Computed values

- BiRa2Sb3O12 [#5]: r²SCAN V/N 16.9 Å³ per atom
- InSb2Te2Se2 [#10]: MS1 (remark: doubtful: it includes the strain energy of another functional's geometry) formation energy per atom -0.17 eV atom⁻¹
- GaAl3N3Sb, sheet: r²SCAN (remark: doubtful) average DOS within approximately ±0.4 eV of the Fermi level 0.125 states/eV per atom
- HfMg2O4 [#227], neutral V_Mg, 28-atom cell, μi = μi(pure element): HSE06 (remark: doubtful: it includes the strain energy of another functional's geometry) defect formation enthalpy ΔHf 10.14 eV